DFT results

* CCHCHC on the Al-terminated (10-11) surface of Ni2Al3: rev-vdW-DF2 d_min(C–Al), adsorbate C to surface Al 1.96 Å, d_min(C–Ni), adsorbate C to surface Ni 2.25 Å, r_max(C–C), adsorbate-internal bonds 1.48 Å, internal C-H bond length of the adsorbate 1.10 Å